Calculations on the etch step (*O)2Si(OH)2 + H2O(g) → (*O)Si(OH)3 + *OH (H2O breaking the Si-O back bond; once the site has reacted with 1 H2O) on α-SiO2 (quartz) (10-10) with 7.6 vicinal Si–OH per nm² (cell area 1.31 nm²) with HSE06-D3(BJ)//r²SCAN+rVV10 (remark: not checked against measurements) yield an energy of adsorption before reaction (negative = favourable) of -0.65 eV, a reaction energy from separated reactants to product of 0.03 eV and a reaction energy E_rxn of product formation at the best site located, referenced to infinitely separated reactants of -0.31 eV.